When YNi7Al4 (Pm) is calculated with HSE06, the density of states N(E) averaged over approximately E_F ± 0.4 eV is 0.299 states/eV per atom.

We ran PET-OMat-S (machine-learned potential) on Fe1 Ni5 (Cmmm) and found that its bulk modulus B_0 is 185 GPa.